Computed values

Calculations on Ag₃Cl₂Br [P6̄m2] with DFT-PBEsol (remark: doubtful) yield a hole effective mass mh* harmonically averaged over directions of 1.007 m0.
With vdW-DF-cx, we obtain for TiSiO4 [Pmma] (+2.25% biaxial strain in the (001) plane, other dimensions held) (remark: doubtful) a hole effective mass mh* harmonically averaged over directions of 1.341 m0.
With DFT-PBEsol, we obtain for Sr₂ZrSnO₆ [P4/m] ((001) biaxial strain, ε = +1%) a hole effective mass mh* harmonically averaged over directions of 1.161 m0, an energy relative to the unstrained structure of 2.311 meV/atom and an average of the two in-plane principal stresses (tension taken as positive) of 2.858 GPa.
Calculations on In2Ga2S3Se [P3m1] with revPBE+D3(BJ) yield a hole effective mass mh* harmonically averaged over directions of 0.424 m0.
Calculations on SnSi₄Ge₅ [Cm] with DFT-r2SCAN yield a hole effective mass mh* harmonically averaged over directions of 0.142 m0.
With DFT-r2SCAN, we obtain for K₂SnCl₆ [Fm3̄m] (+2.4% strain applied along the [110] axis) (remark: doubtful) a hole effective mass mh* harmonically averaged over directions of 1.173 m0.
With DFT-PBE, we obtain for GaAlP2 [Pmc21] (-1.2% uniaxial strain along [001]) a hole effective mass mh* harmonically averaged over directions of 0.372 m0, an energy relative to the unstrained structure of 1.540 meV/atom and a uniaxial normal stress (compression negative) of -1.932 GPa.
With DFT-PBE, we obtain for LiLu₄AlS₈ [F4̄3m] a hole effective mass mh* harmonically averaged over directions of 0.593 m0.
With DFT-PBEsol, we obtain for InYAl2N4 [P-42m] (+1.5% biaxial strain in the (110) plane) a hole effective mass mh* harmonically averaged over directions of 1.432 m0.
Calculations on Li₁₂Ga₄SO₁₁ [Amm2] with r2SCAN+rVV10 (remark: doubtful) yield a hole effective mass mh* harmonically averaged over directions of 2.000 m0.
With vdW-DF-C09, we obtain for Si₂GeO₆ [C2] (+2.4% (001) biaxial strain, out-of-plane dimension fixed) a hole effective mass mh* harmonically averaged over directions of 3.140 m0.
Calculations on PbGe₃S₂Se₂ [Imm2] with DFT (LDA) yield a hole effective mass mh* harmonically averaged over directions of 0.160 m0.